r²SCAN+rVV10 gives AlCl3 adsorbed on bare Re(0001) (coverage 0.95 per nm², intact) a net Bader charge on the adsorbate of -0.02 e and a work function change on adsorption of -0.11 eV.